Calculated properties

Si(100)-(2×1), with one H on each dimer atom, etch step (*Si)2(*SiH)SiI + HI(g) → (*Si)2SiI2 + *SiH2 (HI breaking the Si-Si dimer bond), 1.18 nm² cell / RPBE//r2SCAN+rVV10 (remark: not checked against measurements) / reaction energy (from the separated reactants to the product): 0.72 eV
hydrogenated amorphous silicon carbonitride (SiCN:H) with 39% H (modelled as Si36N22C28H54), reaction Si-CH3 + HBr → Si-Br + CH4 of one molecule with one Si-CH3 bond, at one 1.87 Å bond picked for a low product, with the attacked Si bonded to 2 N and 2 C, and the leaving C to 3 H and 1 Si at angles of 110°, 111° and 113° to the bond, at the transition state / r2SCAN+rVV10 (remark: the glass is a bond-switching model) / imaginary wavenumber with the rest of the glass held still: 561 cm-1 / distance from the attacked Si to the leaving C: 2.10 Å / distance from the attacked Si to the molecule's Br: 3.59 Å / distance from the molecule's Br to the transferred H: 1.83 Å / distance from the leaving C to the transferred H: 1.29 Å